Computed values

Formula  Symmetry  System  Theory  Remark  Total spin population on the B atoms [electrons]  Total spin population on the C atoms [electrons]  Total spin population on the N atoms [electrons]
BN  No. 216  C–C defect pair (C_B–C_B), q = -1, S = 1/2, approximately C1 symmetry  DD-PBE0 on HSE06 geometries  this charge is never the stable one  0.11  0.51  0.38